Computed values

HSE06 gives Na_Ba (8-fold site) in Ba3Sn2O7 (P2/m) (1 out of 6) a theoretical max. energy gap near EF of 2.561 eV, a theoretical energy gap between occupied and unoccupied states of 0.000 eV, a total spin magnetic moment of the cell of 1 μ_B and a largest single-site spin moment (m_max) of 0.420 μ_B.
r2SCAN+rVV10 predicts that YScIrNi (F-43m) has a density of electronic states g(E) within roughly 0.4 eV on either side of the Fermi level of 0.531 states/eV per atom.
MACE-MPA-0 (machine-learned potential) gives V4FeCo3Pt2Ni6 (C2) an average volume per atom of 12 Å³/atom.
PET-OMAD-S (machine-learned potential) predicts that Ti2VC2 (C2/m) (remark: without LO-TO splitting) has a highest-frequency Γ mode without LO–TO splitting of 705 cm⁻¹.
OFR2 gives Sr2Pt4Zn3In (P-4m2) a density of electronic states g(E) within roughly 0.4 eV on either side of the Fermi level of 0.346 states/eV per atom.
r2SCAN+D3(BJ) gives neutral Ta_Hf (next to 3 S and 3 Se) in Hf2TaS2Se4 (P3m1) (36 atoms per supercell) a density of electronic states g(E) within roughly 0.4 eV on either side of the Fermi level of 0.339 states/eV per atom.
WC gives Cs6Pt3CP5 (P1) (far pair) (remark: doubtful: it includes the strain energy of another functional's geometry) a pair association energy (negative favors association) of -0.162 eV.
TPSS gives the (110) surface of Rb2PtH6 (Fm-3m) (11.9 Å film) an ionization energy of 5.6 eV.